According to r2SCAN+D3(BJ)-ATM, the neutral H interstitial (H_{i}) in CaCu7O12 (space group Im-3, #204) (40-atom simulation cell, with respect to the elemental phases) has an E_f of -1.01 eV.